{"compound": "magnesium sesquicarbide", "space_group": "Pnnm", "system": "substitutional P impurity at the C site (P_C), at (x, y, z) = (0.21, 0.88, 0), Wyckoff 4g", "method": "r2SCAN with HSE06 band edges", "remark": "further charges may be stable", "number of unpaired electrons in the +1 charge state": 0.00, "number of unpaired electrons in the 0 charge state": 1}
{"compound": "half-Heusler ScNiSb", "space_group": "F-43m", "system": "neutral Sb vacancy, Sb-rich", "method": "r²SCAN", "remark": "ends as Ni on Sb's site beside a vacancy of Ni", "formation energy E_f [eV]": 4.7}